Simulation summary

formula; space group; method; result
NaPb4S5; I4/m; r²SCAN+rVV10; "plasma frequency along a 2.16 eV; plasma frequency along b 2.16 eV; plasma frequency along c 3.71 eV; highest plasma frequency of any direction 3.71 eV"
Cs2HgAsI6; Fm-3m; r²SCAN+rVV10; "plasma frequency along a 2.72 eV; plasma frequency along b 2.72 eV; plasma frequency along c 2.72 eV; highest plasma frequency of any direction 2.72 eV"
B2 LiMg; Pm-3m; r²SCAN+rVV10; "plasma frequency along a 7.28 eV; plasma frequency along b 7.28 eV; plasma frequency along c 7.28 eV; highest plasma frequency of any direction 7.28 eV"
TaNb2B6; P6/mmm; r²SCAN+rVV10; "plasma frequency along a 8.49 eV; plasma frequency along b 8.49 eV; plasma frequency along c 7.72 eV; highest plasma frequency of any direction 8.49 eV"
Nb3SeS3; P21/m; r²SCAN+rVV10; "plasma frequency along a 0.86 eV; plasma frequency along b 2.88 eV; plasma frequency along c 0.80 eV; highest plasma frequency of any direction 2.88 eV"
Ta5Ga2As; Fmmm; r²SCAN+rVV10; "plasma frequency along a 3.38 eV; plasma frequency along b 3.00 eV; plasma frequency along c 2.24 eV; highest plasma frequency of any direction 3.38 eV"
Sr3Pt2; R-3; r²SCAN+rVV10; "plasma frequency along a 1.91 eV; plasma frequency along b 1.91 eV; plasma frequency along c 2.45 eV; highest plasma frequency of any direction 2.45 eV"
Hg5O2F5; C2/m; r²SCAN+rVV10; "plasma frequency along a 3.11 eV; plasma frequency along b 3.01 eV; plasma frequency along c 2.69 eV; highest plasma frequency of any direction 3.13 eV"
Bi2O2(BO3); Cmc21; r²SCAN+rVV10; "plasma frequency along a 1.97 eV; plasma frequency along b 3.09 eV; plasma frequency along c 1.29 eV; highest plasma frequency of any direction 3.09 eV"
Ba4GaSn3; Pmm2; r²SCAN; "plasma frequency along a 2.14 eV; plasma frequency along b 2.11 eV; plasma frequency along c 0.36 eV"
Ge4SbTe5; Immm; r²SCAN+rVV10; "plasma frequency along a 4.21 eV; plasma frequency along b 4.29 eV; plasma frequency along c 4.47 eV; highest plasma frequency of any direction 4.47 eV"
In2Bi; P6_3/mmc; r²SCAN+rVV10; "plasma frequency along a 6.40 eV; plasma frequency along b 6.40 eV; plasma frequency along c 6.42 eV; highest plasma frequency of any direction 6.42 eV"
HfZrC2; P4/mmm; r²SCAN+rVV10; "plasma frequency along a 3.23 eV; plasma frequency along b 3.23 eV; plasma frequency along c 3.34 eV; highest plasma frequency of any direction 3.34 eV"
Ge2AsTe4; C2/m; r²SCAN+rVV10; "plasma frequency along a 3.66 eV; plasma frequency along b 3.31 eV; plasma frequency along c 2.98 eV; highest plasma frequency of any direction 3.69 eV"
KBaZn4As4; P4/mmm; r²SCAN+rVV10; "plasma frequency along a 3.01 eV; plasma frequency along b 3.01 eV; plasma frequency along c 1.61 eV; highest plasma frequency of any direction 3.01 eV"
HgSn2As2; R-3m; r²SCAN+rVV10; "plasma frequency along a 5.77 eV; plasma frequency along b 5.77 eV; plasma frequency along c 4.32 eV; highest plasma frequency of any direction 5.77 eV"
Ta6Co7; R-3m; r²SCAN+rVV10; "plasma frequency along a 1.77 eV; plasma frequency along b 1.77 eV; plasma frequency along c 1.28 eV; highest plasma frequency of any direction 1.77 eV"
InSb2Te4; R-3m; r²SCAN+rVV10; "plasma frequency along a 2.89 eV; plasma frequency along b 2.89 eV; plasma frequency along c 2.79 eV; highest plasma frequency of any direction 2.89 eV"
HfTaC2; R-3m; r²SCAN+rVV10; "plasma frequency along a 6.32 eV; plasma frequency along b 6.32 eV; plasma frequency along c 6.69 eV; highest plasma frequency of any direction 6.69 eV"
YMnGe; Pnma; r²SCAN+rVV10; "plasma frequency along a 0.91 eV; plasma frequency along b 1.46 eV; plasma frequency along c 1.09 eV; highest plasma frequency of any direction 1.46 eV; excess of the majority spin's squared plasma frequency over the minority's 0 eV²"
HfTe; P4/nmm; r²SCAN+rVV10; "plasma frequency along a 2.81 eV; plasma frequency along b 2.81 eV; plasma frequency along c 2.15 eV; highest plasma frequency of any direction 2.81 eV"
BiIn4Te3; I4/mmm; r²SCAN+rVV10; "plasma frequency along a 6.20 eV; plasma frequency along b 6.20 eV; plasma frequency along c 5.79 eV; highest plasma frequency of any direction 6.20 eV"
Hf5Te4; I4/m; r²SCAN+rVV10; "plasma frequency along a 2.66 eV; plasma frequency along b 2.66 eV; plasma frequency along c 2.73 eV; highest plasma frequency of any direction 2.73 eV"
ZrBi2; I4/mmm; r²SCAN+rVV10; "plasma frequency along a 5.69 eV; plasma frequency along b 5.69 eV; plasma frequency along c 6.16 eV; highest plasma frequency of any direction 6.16 eV"
parkerite-type Ni3Bi2Se2; -; r²SCAN+rVV10; "plasma frequency along a 3.94 eV; plasma frequency along b 3.66 eV; plasma frequency along c 3.70 eV; highest plasma frequency of any direction 3.97 eV"
Pt2In3; P-3m1; r²SCAN+rVV10; "plasma frequency along a 5.96 eV; plasma frequency along b 5.96 eV; plasma frequency along c 4.21 eV; highest plasma frequency of any direction 5.96 eV"
Pt2Ge3; Pnma; r²SCAN+rVV10; "plasma frequency along a 1.97 eV; plasma frequency along b 5.02 eV; plasma frequency along c 4.04 eV; highest plasma frequency of any direction 5.02 eV"
InSbSe4; P2/m; r²SCAN+rVV10; "plasma frequency along a 0.73 eV; plasma frequency along b 1.05 eV; plasma frequency along c 0.84 eV; highest plasma frequency of any direction 1.05 eV"
NaHf3S6; C2/m; r²SCAN+rVV10; "plasma frequency along a 3.31 eV; plasma frequency along b 3.33 eV; plasma frequency along c 1.30 eV; highest plasma frequency of any direction 3.33 eV"
CaAu3Ge; P4/nmm; r²SCAN+rVV10; "plasma frequency along a 4.39 eV; plasma frequency along b 4.39 eV; plasma frequency along c 4.92 eV; highest plasma frequency of any direction 4.92 eV"
Sc3Se4; R-3m; r²SCAN; "plasma frequency along a 2.86 eV; plasma frequency along b 2.86 eV; plasma frequency along c 0.41 eV"
Nb2PdSe6; C2/m; r²SCAN+rVV10; "plasma frequency along a 0.45 eV; plasma frequency along b 2.92 eV; plasma frequency along c 1.01 eV; highest plasma frequency of any direction 2.92 eV"